r²SCAN run on Os2AlSi (space group Fm-3m, No. 225) finished: r2SCAN electron-phonon resistivity at room temperature in the lowest-resistivity direction = 8.29 micro-ohm cm, ratio of the largest to the smallest principal resistivity calculated with r2SCAN = 1, ρph(77 K) from Ziman's resistivity formula = 1.25 micro-ohm cm, r2SCAN relative temperature coefficient of the electron-phonon resistivity, d(ln ρ)/dT, at room temperature = 0.37 % per K, Drude relaxation time at room temperature (r2SCAN) = 11.5 fs, r2SCAN plasma frequency = 7.18 eV
r²SCAN run on Ta3NiH (space group P42/mmc, No. 131) finished: ΔEf = -0.03 eV atom⁻¹
r²SCAN run on hcp Al finished: ΔEf = 0.04 eV atom⁻¹
r²SCAN run on CsCdScSe3 (space group Cmcm, No. 63) finished: static relative permittivity = 21.5